{"compound": "trigonal F6KScSn", "space_group": "P3", "system": "119Sn Mössbauer parameters", "method": "r²SCAN", "tin isomer shift referenced to SnO2 or CaSnO3 [mm/s]": 4.03, "quadrupole splitting (QS) at the Sn site [mm/s]": 1.07, "principal EFG component V_zz at the Sn site [×10²¹ V/m²]": -12.9, "asymmetry parameter η of the Sn EFG tensor": 0.00}
{"compound": "trigonal BaCaPt2Sn2", "space_group": "P-3m1", "system": "119Sn Mössbauer parameters", "method": "r²SCAN", "tin isomer shift referenced to SnO2 or CaSnO3 [mm/s]": 1.90, "quadrupole splitting (QS) at the Sn site [mm/s]": -1.58, "principal EFG component V_zz at the Sn site [×10²¹ V/m²]": 19.1, "asymmetry parameter η of the Sn EFG tensor": 0.00}
{"compound": "tetragonal AlAu2LaSn", "space_group": "P4/nmm", "system": "119Sn Mössbauer parameters", "method": "r²SCAN", "tin isomer shift referenced to SnO2 or CaSnO3 [mm/s]": 1.77, "quadrupole splitting (QS) at the Sn site [mm/s]": -0.40, "principal EFG component V_zz at the Sn site [×10²¹ V/m²]": 4.78, "asymmetry parameter η of the Sn EFG tensor": 0.00}
{"compound": "monoclinic F9H3Sn", "space_group": "Cc", "system": "119Sn Mössbauer parameters", "method": "r2SCAN+rVV10", "tin isomer shift referenced to SnO2 or CaSnO3 [mm/s]": -0.23, "quadrupole splitting (QS) at the Sn site [mm/s]": 1.66, "principal EFG component V_zz at the Sn site [×10²¹ V/m²]": -18.2, "asymmetry parameter η of the Sn EFG tensor": 0.79}
{"compound": "Ti2Ni2SnSb", "space_group": "R3m", "system": "119Sn Mössbauer spectrum", "method": "r²SCAN", "tin isomer shift referenced to SnO2 or CaSnO3 [mm/s]": 1.49, "quadrupole splitting (QS) at the Sn site [mm/s]": -0.05, "principal EFG component V_zz at the Sn site [×10²¹ V/m²]": 0.62, "asymmetry parameter η of the Sn EFG tensor": 0.00}
{"compound": "Ba2SnBi3", "space_group": "Pnma", "system": "119Sn Mössbauer spectrum", "method": "r2SCAN+rVV10", "tin isomer shift referenced to SnO2 or CaSnO3 [mm/s]": 2.50, "quadrupole splitting (QS) at the Sn site [mm/s]": 0.91, "principal EFG component V_zz at the Sn site [×10²¹ V/m²]": -10.9, "asymmetry parameter η of the Sn EFG tensor": 0.22}
{"compound": "BaPd2InSn", "space_group": "P4/nmm", "system": "119Sn Mössbauer spectrum", "method": "r²SCAN", "tin isomer shift referenced to SnO2 or CaSnO3 [mm/s]": 1.89, "quadrupole splitting (QS) at the Sn site [mm/s]": 0.07, "principal EFG component V_zz at the Sn site [×10²¹ V/m²]": -0.82, "asymmetry parameter η of the Sn EFG tensor": 0.00}
{"compound": "orthorhombic Ag2Ga10Sn", "space_group": "Fmmm", "system": "119Sn Mössbauer parameters", "method": "r²SCAN", "tin isomer shift referenced to SnO2 or CaSnO3 [mm/s]": 3.00, "quadrupole splitting (QS) at the Sn site [mm/s]": 0.23, "principal EFG component V_zz at the Sn site [×10²¹ V/m²]": -2.61, "asymmetry parameter η of the Sn EFG tensor": 0.69}
{"compound": "monoclinic BiO6SnSr2", "space_group": "P21/c", "system": "119Sn Mössbauer parameters", "method": "r²SCAN", "tin isomer shift referenced to SnO2 or CaSnO3 [mm/s]": 0.32, "quadrupole splitting (QS) at the Sn site [mm/s]": -0.11, "principal EFG component V_zz at the Sn site [×10²¹ V/m²]": 1.34, "asymmetry parameter η of the Sn EFG tensor": 0.34}
{"compound": "orthorhombic O12RaSn4Sr3", "space_group": "Amm2", "system": "119Sn Mössbauer parameters", "method": "r²SCAN", "tin isomer shift referenced to SnO2 or CaSnO3 [mm/s]": 0.04, "quadrupole splitting (QS) at the Sn site [mm/s]": -0.08, "principal EFG component V_zz at the Sn site [×10²¹ V/m²]": 0.84, "asymmetry parameter η of the Sn EFG tensor": 0.71}
{"compound": "hexagonal Mg3PdRh2Sn3", "space_group": "P-62m", "system": "119Sn Mössbauer parameters", "method": "r²SCAN", "tin isomer shift referenced to SnO2 or CaSnO3 [mm/s]": 1.73, "quadrupole splitting (QS) at the Sn site [mm/s]": -0.84, "principal EFG component V_zz at the Sn site [×10²¹ V/m²]": 9.92, "asymmetry parameter η of the Sn EFG tensor": 0.41}
{"compound": "rhombohedral CaMg2Pd4Sn", "space_group": "R-3m", "system": "119Sn Mössbauer parameters", "method": "r²SCAN", "tin isomer shift referenced to SnO2 or CaSnO3 [mm/s]": 1.38, "quadrupole splitting (QS) at the Sn site [mm/s]": 0.40, "principal EFG component V_zz at the Sn site [×10²¹ V/m²]": -4.88, "asymmetry parameter η of the Sn EFG tensor": 0.00}
{"compound": "La2Ir2Sn", "space_group": "C2/c", "system": "119Sn Mössbauer spectrum", "method": "r²SCAN", "tin isomer shift referenced to SnO2 or CaSnO3 [mm/s]": 1.65, "quadrupole splitting (QS) at the Sn site [mm/s]": -0.43, "principal EFG component V_zz at the Sn site [×10²¹ V/m²]": 5.04, "asymmetry parameter η of the Sn EFG tensor": 0.38}
{"compound": "MgCdSnF6", "space_group": "P312", "system": "119Sn Mössbauer spectrum", "method": "r²SCAN", "tin isomer shift referenced to SnO2 or CaSnO3 [mm/s]": 4.57, "quadrupole splitting (QS) at the Sn site [mm/s]": 0.02, "principal EFG component V_zz at the Sn site [×10²¹ V/m²]": -0.24, "asymmetry parameter η of the Sn EFG tensor": 0.00}
{"compound": "tetragonal GeNi9Sn2", "space_group": "P4/mmm", "system": "119Sn Mössbauer parameters", "method": "r²SCAN", "tin isomer shift referenced to SnO2 or CaSnO3 [mm/s]": 1.42, "quadrupole splitting (QS) at the Sn site [mm/s]": -0.08, "principal EFG component V_zz at the Sn site [×10²¹ V/m²]": 1.02, "asymmetry parameter η of the Sn EFG tensor": 0.00}
{"compound": "Sc4SnGe2", "space_group": "I-42d", "system": "119Sn Mössbauer spectrum", "method": "r²SCAN", "tin isomer shift referenced to SnO2 or CaSnO3 [mm/s]": 1.87, "quadrupole splitting (QS) at the Sn site [mm/s]": -0.49, "principal EFG component V_zz at the Sn site [×10²¹ V/m²]": 5.88, "asymmetry parameter η of the Sn EFG tensor": 0.00}
{"compound": "tetragonal Ge3Pd4SnSr2", "space_group": "P-4m2", "system": "119Sn Mössbauer parameters", "method": "r²SCAN", "tin isomer shift referenced to SnO2 or CaSnO3 [mm/s]": 1.91, "quadrupole splitting (QS) at the Sn site [mm/s]": 1.46, "principal EFG component V_zz at the Sn site [×10²¹ V/m²]": -17.6, "asymmetry parameter η of the Sn EFG tensor": 0.00}
{"compound": "tetragonal Au4Mg5Sn", "space_group": "P4/mmm", "system": "119Sn Mössbauer parameters", "method": "r²SCAN", "tin isomer shift referenced to SnO2 or CaSnO3 [mm/s]": 2.50, "quadrupole splitting (QS) at the Sn site [mm/s]": 0.46, "principal EFG component V_zz at the Sn site [×10²¹ V/m²]": -5.50, "asymmetry parameter η of the Sn EFG tensor": 0.00}
{"compound": "tetragonal Ba2In4SnZn3", "space_group": "P-4m2", "system": "119Sn Mössbauer parameters", "method": "r²SCAN", "tin isomer shift referenced to SnO2 or CaSnO3 [mm/s]": 2.16, "quadrupole splitting (QS) at the Sn site [mm/s]": 0.87, "principal EFG component V_zz at the Sn site [×10²¹ V/m²]": -10.5, "asymmetry parameter η of the Sn EFG tensor": 0.00}
{"compound": "rhombohedral Ag2Br6CdSn", "space_group": "R3", "system": "119Sn Mössbauer parameters", "method": "r2SCAN+rVV10", "tin isomer shift referenced to SnO2 or CaSnO3 [mm/s]": 4.21, "quadrupole splitting (QS) at the Sn site [mm/s]": -0.09, "principal EFG component V_zz at the Sn site [×10²¹ V/m²]": 1.11, "asymmetry parameter η of the Sn EFG tensor": 0.00}
{"compound": "TlScSn2Br8", "space_group": "P-1", "system": "119Sn Mössbauer spectrum", "method": "r2SCAN+rVV10", "tin isomer shift referenced to SnO2 or CaSnO3 [mm/s]": 3.92, "quadrupole splitting (QS) at the Sn site [mm/s]": 1.00, "principal EFG component V_zz at the Sn site [×10²¹ V/m²]": -11.6, "asymmetry parameter η of the Sn EFG tensor": 0.47}
{"compound": "cubic Au4LaSn12", "space_group": "Im-3", "system": "119Sn Mössbauer parameters", "method": "r²SCAN", "tin isomer shift referenced to SnO2 or CaSnO3 [mm/s]": 2.19, "quadrupole splitting (QS) at the Sn site [mm/s]": 0.52, "principal EFG component V_zz at the Sn site [×10²¹ V/m²]": -5.70, "asymmetry parameter η of the Sn EFG tensor": 0.77}
{"compound": "orthorhombic SnTa6Ti", "space_group": "Amm2", "system": "119Sn Mössbauer parameters", "method": "r²SCAN", "tin isomer shift referenced to SnO2 or CaSnO3 [mm/s]": 1.43, "quadrupole splitting (QS) at the Sn site [mm/s]": 0.07, "principal EFG component V_zz at the Sn site [×10²¹ V/m²]": -0.76, "asymmetry parameter η of the Sn EFG tensor": 0.45}
{"compound": "monoclinic AgMg2Sn", "space_group": "P21/m", "system": "119Sn Mössbauer parameters", "method": "r²SCAN", "tin isomer shift referenced to SnO2 or CaSnO3 [mm/s]": 2.06, "quadrupole splitting (QS) at the Sn site [mm/s]": -1.02, "principal EFG component V_zz at the Sn site [×10²¹ V/m²]": 12.0, "asymmetry parameter η of the Sn EFG tensor": 0.43}
{"compound": "monoclinic Br12Pb5Sn", "space_group": "C2/m", "system": "119Sn Mössbauer parameters", "method": "r2SCAN+rVV10", "tin isomer shift referenced to SnO2 or CaSnO3 [mm/s]": 4.27, "quadrupole splitting (QS) at the Sn site [mm/s]": -0.19, "principal EFG component V_zz at the Sn site [×10²¹ V/m²]": 2.28, "asymmetry parameter η of the Sn EFG tensor": 0.00}
{"compound": "cubic Ca2SnZn", "space_group": "Fm-3m", "system": "119Sn Mössbauer parameters", "method": "r²SCAN", "tin isomer shift referenced to SnO2 or CaSnO3 [mm/s]": 1.97, "quadrupole splitting (QS) at the Sn site [mm/s]": 0.00}
{"compound": "Eu3SnI8", "space_group": "R-3m", "system": "119Sn Mössbauer spectrum", "method": "r2SCAN+rVV10", "tin isomer shift referenced to SnO2 or CaSnO3 [mm/s]": 4.06, "quadrupole splitting (QS) at the Sn site [mm/s]": -0.10, "principal EFG component V_zz at the Sn site [×10²¹ V/m²]": 1.24, "asymmetry parameter η of the Sn EFG tensor": 0.00}
{"compound": "monoclinic Ba5Sn2", "space_group": "C2/c", "system": "119Sn Mössbauer parameters", "method": "r²SCAN", "tin isomer shift referenced to SnO2 or CaSnO3 [mm/s]": 1.95, "quadrupole splitting (QS) at the Sn site [mm/s]": -0.49, "principal EFG component V_zz at the Sn site [×10²¹ V/m²]": 5.79, "asymmetry parameter η of the Sn EFG tensor": 0.37}
{"compound": "orthorhombic CCoFe2Sn", "space_group": "Cmmm", "system": "119Sn Mössbauer parameters", "method": "r²SCAN", "tin isomer shift referenced to SnO2 or CaSnO3 [mm/s]": 1.45, "quadrupole splitting (QS) at the Sn site [mm/s]": -0.44, "principal EFG component V_zz at the Sn site [×10²¹ V/m²]": 5.13, "asymmetry parameter η of the Sn EFG tensor": 0.45}
{"compound": "monoclinic As4Mg3Na2Sn", "space_group": "Cm", "system": "119Sn Mössbauer parameters", "method": "r2SCAN+rVV10", "tin isomer shift referenced to SnO2 or CaSnO3 [mm/s]": 1.73, "quadrupole splitting (QS) at the Sn site [mm/s]": 0.65, "principal EFG component V_zz at the Sn site [×10²¹ V/m²]": -6.98, "asymmetry parameter η of the Sn EFG tensor": 0.92}
{"compound": "Ir4SnBi12", "space_group": "Im-3", "system": "119Sn Mössbauer spectrum", "method": "r2SCAN+rVV10", "tin isomer shift referenced to SnO2 or CaSnO3 [mm/s]": 3.19, "quadrupole splitting (QS) at the Sn site [mm/s]": 0.00}
{"compound": "tetragonal PRh5Sn", "space_group": "P4/mmm", "system": "119Sn Mössbauer parameters", "method": "r²SCAN", "tin isomer shift referenced to SnO2 or CaSnO3 [mm/s]": 1.24, "quadrupole splitting (QS) at the Sn site [mm/s]": 0.11, "principal EFG component V_zz at the Sn site [×10²¹ V/m²]": -1.32, "asymmetry parameter η of the Sn EFG tensor": 0.00}